First-principles data

In2AlSc5N8 (space group P2); r²SCAN (remark: doubtful: it includes the strain energy of another functional's geometry); energy of mixing from Sc5Al3N8 and Sc5In3N8 in the Cmm2 structure: 17.11 meV/atom
InAl2Sc5N8 (space group Cmm2); B3LYP (remark: doubtful: it includes the strain energy of another functional's geometry); energy of mixing from Sc5Al3N8 and Sc5In3N8 in the Cmm2 structure: 35.39 meV/atom